At the r2SCAN+U level, α-molybdenum trioxide [#62] shows a bulk elastic modulus of 43 GPa.
According to r2SCAN, K1 Nb1 O2 [#8] has a bulk elastic modulus of 122 GPa.
At the r2SCAN level, Al1 Pt3 Si5 [#44] shows a bulk elastic modulus of 167 GPa.
According to r2SCAN, B1 Cs3 S3 [#14] has a bulk elastic modulus of 13 GPa.
According to r2SCAN, Sc7C5 [C2/m] has a bulk elastic modulus of 129 GPa.
At the r2SCAN+rVV10 level, Ba2 P1 [#194] shows a bulk elastic modulus of 15 GPa.
According to r2SCAN, Al13 C28 Hf7 Sc15 [#146] has a bulk elastic modulus of 172 GPa.
At the PBEsol level, Cs1 N36 Nb5 Si18 W4 [#174] shows a bulk elastic modulus of 71 GPa.
At the r2SCAN level, GaOsO4 [C2/m] shows a bulk elastic modulus of 191 GPa.
At the r2SCAN level, CuBO2 [I-42d] shows a bulk elastic modulus of 226 GPa.
According to r2SCAN, B6 In2 N2 Sn1 Ti7 [#156] has a bulk elastic modulus of 171 GPa.
According to r2SCAN, Hf2ZrO6 [P42/mnm] has a bulk elastic modulus of 222 GPa.
At the r2SCAN level, Cu5Al [P-62m] shows a bulk elastic modulus of 155 GPa.
At the r2SCAN level, pyrochlore scandium disilicate [#227] shows a bulk elastic modulus of 267 GPa.
At the r2SCAN level, O11 Ta2 Te2 [#2] shows a bulk elastic modulus of 95 GPa.
According to LDA, KLiSn2 [I41/acd] has a bulk elastic modulus of 12 GPa.